DFT results

loss of one I atom from adsorbed SiH₂I₂ to the surface, forming SiH₂I* and I*, on Si-terminated TaSi₂(101̄2) by harmonic transition-state theory on optB88-vdW//rev-vdW-DF2 (remark: the same calculation in rev-vdW-DF2 missed its lab check on barriers; it probably has a faster way to split) → log10 of the forward rate constant in s⁻¹ (200 °C) 9.3, log10 of the forward rate constant in s⁻¹ (300 °C) 9.8, log10 of the forward rate constant in s⁻¹ (400 °C) 10.1, log10 of the reaction probability per collision from the gas (300 °C) 0.0
Ge DB with Ge_2O backbonding near the Al₂O₃/Ge(001) interface, 0.3 Å into the Ge from interface 2, the lower (001) face of Ge against Al2O3, total charge +1, reaction: Ge-H → bare Ge + H in a nearby bond by HSE06 + transition-state theory with a kT/h prefactor (remark: one path at one site in one model; a route with other bond changes is lower; a carrier stays in the bands, so the reacting atoms have another charge; not checked against measurements) → log10 of the zero-point-corrected forward rate per second (at 125 °C) -9.5, log10 of the zero-point-corrected forward rate per second (at 400 °C) -0.1, log10 of the zero-point-corrected reverse rate per second (at 125 °C) 8.7, log10 of the zero-point-corrected reverse rate per second (at 400 °C) 10.6
monoclinic HfO₂ [P2₁/c], mercury-for-hafnium substitution (Hg_Hf), net spin 1 μB at charge -1 and 0 μB at charge -2 by r2SCAN (remark: the host also self-traps holes; such energies were too low in their lab check) → vertical emission energy if radiative (hole capture at charge -2) 0.29 eV, vertical photoionization energy (hole release from charge -1) 1.74 eV
tetragonal (P42/nmc) ZrO2 with La on 12.5% of the cation sites, Ti on 6.25% of the cation sites and compensating vacancies on 3.12% of the O sites, stress-free, one quasi-random Zr26La4Ti2O62 cell by HSE06 (remark: not checked against measurements; the tetragonal cell is distorted, and is tetragonal only on average) → shortest edge of the pseudocubic cell 5.147 Å, middle edge of the pseudocubic cell 5.182 Å, longest edge of the pseudocubic cell 5.189 Å
amorphous Si₂₈B₆P₄O₇₅ (BPSG, 3 B : 2 P : 14 Si), reaction Si-O + NH3 → Si-NH2 + H-O of one molecule with one Si-O bond, at one 1.66 Å bond picked for a low transition state, with the attacked Si bonded to 4 O, and the leaving O to 1 P and 1 Si at an angle of 123° to the bond by r2SCAN+rVV10 (remark: this method missed its lab check on reaction energies; the glass is a bond-switching model; other bonds change too; includes a lasting rearrangement of the glass) → free energy of reaction (each gas at 1 bar, 25 °C) 0.45 eV, free energy of reaction (each gas at 1 bar, 400 °C) 1.04 eV, free energy of reaction (each gas at 1 bar, 900 °C) 1.77 eV
rutile GeO2 [P42/mnm], Hf on Ge's site, neutral, 1e20 defects/cm³, averaged over directions by PBEsol (partly with r2SCAN force constants) + T-matrix and Boltzmann transport (remark: the same calculation in r2SCAN missed its lab check) → lattice thermal conductivity at 300 K (free paths limited by boundaries to 20 nm) 12.0 W/(m K), lattice thermal conductivity at 300 K (free paths limited by boundaries to 100 nm) 19.5 W/(m K), lattice thermal conductivity at 300 K (free paths limited by boundaries to 1000 nm) 27.1 W/(m K)
amorphous In-Ga-Zn-O (In:Ga:Zn = 1:3:6), O atom (bonded to 2 Ga and 1 Zn; 3.93 Å from the defect) at an O vacancy holding one H (charge +1; as H on metal; the missing O was bonded to 1 Ga and 3 Zn; nearest metals Ga at 1.7 Å, Zn at 2.1 Å, Zn at 2.4 Å, Zn at 2.8 Å and Zn at 3.3 Å) by r2SCAN (remark: such values missed their lab check; a learned potential made the glass) → quadrupole coupling C_Q of ¹⁷O 5.00 MHz, field-gradient asymmetry η 0.43
cubic InP [F4̄3m], magnesium-for-indium substitution (Mg_In), charge -1, no free-carrier scattering, 1e20 defects/cm³ by HSE06 (partly with r2SCAN force constants) + T-matrix and Boltzmann transport (remark: the same calculation in r2SCAN missed its lab check on dopants that give free carriers; the change in the bonds probably reaches beyond the atoms calculated) → lattice thermal conductivity at 300 K (with only the defect's mass change) 38.7 W/(m K)
amorphous InGaZnO₄ with 6.9 OH/nm², inhibitor layer of aniline (bound by aniline + OH* → C6H6N* + H2O), 1.16 nm² cell, 0.9 molecules per nm² by r2SCAN+rVV10 (remark: one patch of a glass that a learned potential made; sensitive to the site; the slab has a lower form) → highest occupied level of the slab (relative to vacuum) -5.26 eV, lowest unoccupied level of the slab (relative to vacuum) -3.88 eV
ordered Ga₀.₁₂₅Al₀.₈₇₅N [Cm], indium-for-gallium substitution (In_Ga), an ordered alloy by r2SCAN with HSE06 band edges → only stable charge 0.00 e
loss of one H atom from adsorbed CH₂NH₂ to the surface, forming CH₂NH* and H*, on Si-terminated Mo₃Si(110) by harmonic transition-state theory on RPBE//rev-vdW-DF2 → log10 of the forward rate constant in s⁻¹ (200 °C) 0.3, log10 of the forward rate constant in s⁻¹ (300 °C) 2.5, log10 of the forward rate constant in s⁻¹ (400 °C) 4.0, log10 of the backward rate constant in s⁻¹ (300 °C, per site at unit coverages) 6.6
gaseous N,N'-diisopropylformamidine (HiPr-fmd), N atom (bonded to H and 2 C), isolated molecule by r2SCAN+rVV10 → bond length N-H 1.01 Å, shortest bond length N-C 1.36 Å, longest bond length N-C 1.46 Å